PBE run on trigonal C₂N₂TiW₃ in P3m1 finished: DOS within ~0.2 eV of E_F = 0.369 states/eV per atom